DFT results

* layered perovskite Sr2TiO4: r2SCAN+rVV10 net moment 0.00 μB per atom